Simulation summary

crystal & symmetry & system & functional & remark & result \\
\hline
GaAlO3 & Cm & +1.6% biaxial strain in the (001) plane & vdW-DF-C09 & - & electron band mass 0.29 m₀ \\
ScGaAl2N4 & Cm & -3% uniaxial strain along [010] & PET-MAD-S 1.6 (machine-learned potential) & - & strain energy 9.144 meV atom⁻¹; uniaxial normal stress (compression negative) -8.561 GPa \\
Bi$_{3}$Tl$_{2}$LiSe$_{6}$ & C2/m & - & RPBE & - & electron band mass 0.18 m₀ \\
MgCdO2 & P3m1 & - & HSEsol & - & calculated direct band gap 2.154 eV \\
B3N2P & Cm & +1.2% uniaxial strain along [010] & GGA-PBEsol & - & calculated direct band gap 1.714 eV \\
ceria (CeO$_{2}$) & - & biaxial ε$_{∥}$ = -1%, (111) plane & MS2 & doubtful & electron band mass 3.32 m₀ \\
TaSbO$_{5}$ & P1 & P1 chemical order, 33% hetero-pairs & MACE-MPA-0 (machine-learned potential) & - & enthalpy of formation -2.22 eV atom⁻¹ \\
Ta$_{2}$LiNaO$_{6}$ & R3 & - & GGA-PBE & - & K$_{0}$ 107 GPa \\
CdSe$_{2}$O$_{5}$ & C2/c & - & GGA-PBEsol & doubtful & m$_{h}$* (harmonic average over directions) 1.706 m₀ \\
AlCsSeTe & Fmmm & +1.5% uniaxial deformation along [010] & GGA-PBE & - & maximum first-shell Cs–neighbour separation r$_{max}$ 3.897 Å; avg. transverse strain ε$_{T}$ -0.339 % \\
InAg$_{2}$ & P6$_{3}$/mmc & - & GGA-PBE & - & D(E) averaged from about 0.2 eV below to about 0.2 eV above E$_{F}$ 0.278 states/eV per atom \\
InBP$_{2}$ & P3m1 & +1% uniaxial deformation along [0001] & revPBE & - & D(E) averaged from about 0.2 eV below to about 0.2 eV above E$_{F}$ 0.099 states/eV per atom; strain energy 1.467 meV atom⁻¹; uniaxial normal stress (compression negative) 2.033 GPa \\